- ZnScAlSSe3 (P1): r²SCAN mass density 3.762 g/cm3, mean nearest-neighbour (NN) spacing 2.359 Å, length of lattice vector a 5.768 Å, b 5.834 Å, c lattice constant 6.701 Å, mean Al-site bond distance (CN = 4) 2.359 Å
- tetragonal YNi₂Ga₂C (P4/mmm, tetragonal): HSE lowest optical phonon frequency at Γ (imaginary shown as negative) 103.4 cm-1
- tetragonal HfPdCoSi₂ (I4̄m2, tetragonal): optB88-vdW volume 14.6 A^3/atom
- Cs3SeO4H (P-43m), on the lattice of Cs3SO4H: HSE lowest optical phonon frequency at Γ (imaginary shown as negative) 12.02 cm-1
- rhombohedral ordered Mg₀.₂Hg₀.₄Zn₀.₄Te (R3m, rhombohedral): PBE0-1/3 volume 32.1 A^3/atom
- hexagonal YFCl₂ (P6₃/mmc, hexagonal), on the lattice of YFBr2: PET-MAD-S 1.6+D3(BJ) (machine-learned potential) lowest optical phonon frequency at Γ (imaginary shown as negative) 10.62 cm-1
- Zr2TiAg (P4/mmm): r²SCAN θ_D^el 310.2 K
- rhombohedral Mg₅Ag (R32, rhombohedral): DFT-LDA volume 19.5 A^3/atom
- Hf2PdCu2 (I4/mmm): r²SCAN C33 180.7 GPa, C44 46.29 GPa, Poisson's ratio (Voigt–Reuss–Hill average) 0.417
- cubic Cu₃AsS₄ (P4̄3m, cubic), +3% biaxial strain in the (111) plane: HSE12 lowest optical phonon frequency at Γ (imaginary shown as negative) 51.80 cm-1
- KClF (I4/mmm): PBEsol+D3 maximum zone-centre vibrational frequency of the computational cell 442.2 cm-1
- orthorhombic BiSbIn₂O₆ (Pmn2₁, orthorhombic), +2% uniaxial strain along [001]: MS2 computed bandgap 2.09 eV